DFT results

Q: What does PET-OMAD-S (machine-learned potential) give for Zr8C5N [No. 71]?
A: The shear modulus (Hill average) is 110.7 GPa, the Young's modulus (Hill average) is 272.4 GPa, the highest zone-centre vibration of the computed cell is 617.0 cm⁻¹, the energy of mixing from Zr4N3 and Zr4C3 in the Cmmm structure is -4.341 meV/atom, the Poisson's ratio (Hill average) is 0.231 and the longitudinal speed of sound in a polycrystal is 6.900 km/s.